DFT results

Q: What does G0W0@r²SCAN + r²SCAN relaxation energies give for an antimony dopant on an aluminum site (Sb_Al) in Al7BN8 [Cm] (ordered compound, not a random alloy, Wyckoff site 4b, 4 × N at d_avg = 1.90 Å) (remark: a charge may not be stable; the carriers may be the host's own; the host's gap may be too narrow; not converged with the cell's size; not checked against measurements)?
A: The trap level E_t − E_v (2-/3-) is 5.46 eV.

Q: What does DD-RSH-CAM give for a rhenium dopant on a titanium site (Re_Ti) in anatase TiO2 [I41/amd] (remark: spin-orbit coupling matters here, and is left out; less sure for a partly filled d or f shell)?
A: The trap level E_t − E_v (0/-) is 4.39 eV and the trap depth E_c − E_t (0/-) is 0.27 eV.

Task: estimate the DFT-HSE06 result for an adatom of C on free-standing monolayer h-BN (remark: a charge is only barely stable; such values missed their lab check).
Answer: trap level E_t − E_v (-/2-) 5.63 eV and (-1/-2) charge transition level relative to the vacuum level -0.94 eV

Task: estimate the DFT-HSE06 result for a mercury dopant on an aluminum site (Hg_Al) in α-Al2O3 (lowest-energy configuration for each charge state) (remark: not checked against measurements).
Answer: trap level E_t − E_v (0/-) 1.87 eV, pressure dependence of the (0/-1) level above E_V, d(E_T − E_V)/dP 10 meV/GPa and ∂(E_CBM − ε(0/-1))/∂P 42 meV/GPa

Task: estimate the r²SCAN+rVV10 result for interstitial C inside the layer in free-standing monolayer 2H-MoSe2 (remark: the same atoms are lower as another defect; such values missed their lab check).
Answer: trap level E_t − E_v (+/0) -0.04 eV, trap depth E_c − E_t (+/0) 1.61 eV and (+1/0) charge transition level relative to the vacuum level -5.62 eV

Q: What does DFT-HSE06 give for substitutional P on the Se site in freestanding 1T-SnSe2 monolayer (remark: the same atoms are lower as another defect; one charge is never the lowest in HSE06 (negative U); such values missed their lab check)?
A: The trap level E_t − E_v (+/0) is 1.08 eV, the trap depth E_c − E_t (+/0) is 0.44 eV and the (+1/0) charge transition level relative to the vacuum level is -5.50 eV.

Q: What does DD-RSH-CAM + a hydrogenic model with r²SCAN's band mass give for B on Cd's site in zinc-blende CdS [F-43m] (remark: this method missed its lab check)?
A: The trap level E_t − E_v (+/0) is 2.65 eV and the trap depth E_c − E_t (+/0) is 0.03 eV.

Q: What does HSE06 on r²SCAN geometries give for an extra Tl atom in hydrogenated amorphous silicon nitride (SiN:H) with 20% H (mean over cells' lowest sites) (remark: not checked against measurements; the glass is a bond-switching model; the guest binds to a flaw of the glass in some cells)?
A: The trap level E_t − E_v (3+/+) is 1.10 eV and the trap level E_t − E_v (+/0) is 3.55 eV.